formula, space group, system, theory, remark, result
alpha-aluminum oxide, R-3c, "substitutional Re impurity at the Al site, charge +2, spin 1, about C1 symmetry, nucleus: O with 3 Al at 1.91 to 2.10 Å and 1 Re at 1.99 Å, 1.99 Å from the atom with the most spin", PBEsol on HSE06 geometries, -, Fermi contact hyperfine coupling a_iso of ¹⁷O -1.04 MHz; A_dip(¹⁷O) (A∥ = A_iso + 2A_dip) -3.70 MHz; electric quadrupole interaction constant eQV_zz/h of O-17 3.06 MHz; Voronoi spin population of the atom 0.060 electrons
monoclinic hafnia, P2_1/c, "complex formed by an interstitial Cu atom and a substitutional Sn impurity at the Hf site, charge 0, spin 1/2, about C1 symmetry, nucleus: O with 1 Sn at 2.15 Å and 3 Hf at 2.15 to 2.23 Å, 2.15 Å from the atom with the most spin", r²SCAN on HSE06 geometries, this charge is never the stable one; in a test radical the isotropic part was over 25% off the all-electron value, Fermi contact hyperfine coupling a_iso of ¹⁷O -43.2 MHz; A_dip(¹⁷O) (A∥ = A_iso + 2A_dip) -7.55 MHz